At the r²SCAN level, Rh$_{3}$Co$_{3}$CaAs$_{4}$ in P$\bar{6}$m2, hexagonal shows a ΔH$_{f}$ of -0.47 eV/atom.
At the r²SCAN level, AuPt$_{2}$B in R3m, rhombohedral shows a ΔH$_{f}$ of -0.11 eV/atom.
At the r²SCAN level, La(CN2)F in P21/m shows a ΔH$_{f}$ of -1.89 eV/atom.
At the r²SCAN level, PtCa$_{2}$Te$_{4}$O$_{10}$Cl$_{2}$ in P$\bar{1}$, triclinic shows a ΔH$_{f}$ of -1.56 eV/atom.
At the r2SCAN+rVV10 level, Au$_{2}$Sr$_{3}$Sb$_{2}$ in C2/m, monoclinic shows a ΔH$_{f}$ of -0.96 eV/atom.
According to r2SCAN+U+rVV10, V$_{2}$HgRbBr$_{8}$ in C2/m, monoclinic has a ΔH$_{f}$ of -0.96 eV/atom.
According to r2SCAN+U, CrCoGeO$_{6}$ in P4$_{2}$nm, tetragonal has a ΔH$_{f}$ of -1.60 eV/atom.
At the r²SCAN level, Sn$_{2}$NiBaGe in I4mm, tetragonal shows a ΔH$_{f}$ of -0.47 eV/atom.
According to r2SCAN+rVV10, NdOI in P4/nmm has a ΔH$_{f}$ of -2.99 eV/atom.
At the r2SCAN+rVV10 level, ZnSeBr in P2/m, monoclinic shows a ΔH$_{f}$ of -0.73 eV/atom.
At the r²SCAN level, Ga$_{4}$Rb$_{2}$O$_{7}$ in P$\bar{3}$1m, trigonal shows a ΔH$_{f}$ of -2.02 eV/atom.
At the r²SCAN level, NaHF2 in I4/mcm shows a ΔH$_{f}$ of -2.37 eV/atom. Experiment gives NaHF2 (R-3m) a formation enthalpy of -216.6 kcal/mol (298 K).
According to r2SCAN+rVV10, K$_{6}$CsO$_{2}$ in P$\bar{3}$1m, trigonal has a ΔH$_{f}$ of -0.77 eV/atom.
At the r²SCAN level, Sr4Zn2AlSi5 in P-6m2 shows a ΔH$_{f}$ of -0.46 eV/atom.
At the r²SCAN level, Remeika phase Co$_{4}$Y$_{3}$Ge$_{13}$ shows a ΔH$_{f}$ of -0.32 eV/atom.
At the r²SCAN level, Ga$_{2}$ZnPt$_{2}$ in P$\bar{3}$m1, trigonal shows a ΔH$_{f}$ of -0.63 eV/atom.